Simulation summary

The point defect O_i in AlN (most favourable atomic arrangement for each defect charge) was studied in DD-r2SCAN (remark: not checked against measurements), where its V_rel (q = -2, EF = VBM) equals 10.8 Å^3, its ΔV_rel (q = -2, EF = EC) equals -3.3 Å^3, its dΔE_f/dε for (001) in-plane biaxial strain (positive in tension), q = -2, εF = 0 at the VBM equals -409 meV/% and its ∂E_form/∂ε for [100] uniaxial loading with free lateral relaxation, tensile strain positive, charge -2, Fermi energy at the VBM equals -145 meV/%.

Interstitial Cd in diamond cubic Si in Fd-3m (in its lowest form at each charge) was studied in r²SCAN, where its V_rel (q = +2, EF = VBM) equals 19.6 Å^3, its ΔV_rel (q = +2, EF = EC) equals 14.0 Å^3, its dΔE_f/dε for (001) in-plane biaxial strain (positive in tension), q = +2, εF = 0 at the VBM equals -150 meV/% and its ∂E_form/∂ε for [110] uniaxial loading with free lateral relaxation, tensile strain positive, charge +2, Fermi energy at the VBM equals -70 meV/%.

Within r²SCAN, Mn on Ni's site in NiSi2 in Fm-3m (remark: not checked against measurements) is found to have a relaxation volume of -5.1 Å^3, a rate of change of formation energy with (001) in-plane biaxial tensile strain of 31 meV/% and a formation energy change per unit tensile strain under [100] uniaxial stress of 9 meV/%.

The point defect N_i in monoclinic HfO2 in P21/c (most favourable atomic arrangement for each defect charge) was studied in HSE06 (remark: not checked against measurements), where its V_rel (q = +1, EF = VBM) equals 2.4 Å^3, its ΔV_rel (q = +1, EF = EC) equals 2.5 Å^3, its dΔE_f/dε for (001) in-plane biaxial strain (positive in tension), q = +1, εF = 0 at the VBM equals -88 meV/% and its ∂E_form/∂ε for [100] uniaxial loading with free lateral relaxation, tensile strain positive, charge +1, Fermi energy at the VBM equals 6 meV/%.

Within DD-r2SCAN, Fe on Hf's site in HfZrO4 in Pc (an ordered alloy, in its lowest form at each charge) (remark: not checked against measurements) is found to have a V_rel (q = -1, EF = VBM) of -0.8 Å^3 and a ΔV_rel (q = -1, EF = EC) of -3.0 Å^3.

The point defect F_i in Al (in the lowest-energy configuration along its migration path) was studied in r²SCAN (remark: the same calculation in PBEsol missed its lab check), where its relaxation volume equals 13.6 Å^3.

The H_i-O_i associate in β-Ga2O3 in C2/m (most favourable atomic arrangement for each defect charge) was studied in HSE06 (remark: the pair may not be bound; not checked against measurements), where its V_rel (q = +2, EF = VBM) equals 12.3 Å^3 and its ΔV_rel (q = +2, EF = EC) equals 27.1 Å^3.

Within r²SCAN, the V_B-V_N associate in zinc-blende BN (most favourable atomic arrangement for each defect charge) (remark: not checked against measurements) is found to have a V_rel (q = -2, EF = VBM) of -0.2 Å^3, a ΔV_rel (q = -2, EF = EC) of -1.2 Å^3, a dΔE_f/dε for (001) in-plane biaxial strain (positive in tension), q = -2, εF = 0 at the VBM of 6 meV/%, a strain derivative of the defect formation energy for uniaxial stress along [110] (tensile strain positive), charge state -2, EF at the VBM, minimum over defect orientations of 2 meV/% and a formation energy change per unit tensile strain under [110] uniaxial stress, highest value over orientations, q = -2, EF at the valence band maximum of 5 meV/%.

The point defect Pd_i in AlPd in P213 (most stable open-site configuration found, dumbbells excluded) was studied in r²SCAN, where its ΔV_rel, 128-site supercell equals 24.2 Å^3 and its Bader net charge of the palladium interstitial equals -1.66 e.

Within DD-r2SCAN, the B_Si-F_i associate in 4H-SiC in P63mc (most favourable atomic arrangement for each defect charge) (remark: not checked against measurements) is found to have an Ω_rel at q = 0 of 4.0 Å^3, a dE_f/dε for biaxial strain in the (001) plane, tension positive, q = 0 of 160 meV/%, a minimum ∂E_form/∂ε over orientations, uniaxial tension along [100] with lateral relaxation, charge state 0 of 54 meV/% and a highest slope of formation energy vs. tensile strain among defect orientations, uniaxial stress along [100], charge 0 of 75 meV/%.

Within r²SCAN, H bound to the V vacancy in VSi2 in P6222 (H with 1 V and 2 Si neighbors) (remark: rough, from a coarse k-mesh) is found to have a relaxation volume of -0.1 Å^3.

Within r²SCAN, H migration by the interstitial mechanism in Ti2AlC in P63/mmc (at the highest saddle for diffusion in three dimensions, H next to 1 C) (remark: rough, from a coarse k-mesh) is found to have a relaxation volume of 0.8 Å^3.